According to HSE06+D3(BJ), orthorhombic SiS2 in Ibam (-0.75% uniaxial strain along [010]) has a calculated band gap of 3.87 eV.